## (111)-oriented cubic RuMn3 surface (Fm-3m)
r2SCAN results
surface energy per unit area: 2.03 J/m^2

## NaCu2PSe4 (I-42m), (100) surface
r2SCAN results
remark: perhaps lowered by a distortion
surface energy per unit area: 0.26 J/m^2

## (100)-oriented tetragonal As2O5 surface
r²SCAN+rVV10 results
surface energy per unit area: 0.95 J/m^2

## Sc2CoCuSn2 (Pmc21), (010) surface
r²SCAN+rVV10 results
remark: perhaps lowered by a distortion
surface energy per unit area: 1.65 J/m^2

## Ca2CoIn8 (P4/mmm), (101) surface
r2SCAN results
surface energy per unit area: 0.78 J/m^2

## (20-1)-oriented monoclinic AgPtCa2 surface (P2_1/m)
r2SCAN results
surface energy per unit area: 0.68 J/m^2

## (001)-oriented tetragonal Sn4PbTe5 surface (I4/mmm)
r²SCAN+rVV10 results
surface energy per unit area: 0.34 J/m^2

## CrB-type ZrAl (Cmcm), (112) surface
r²SCAN+rVV10 results
surface energy per unit area: 2.08 J/m^2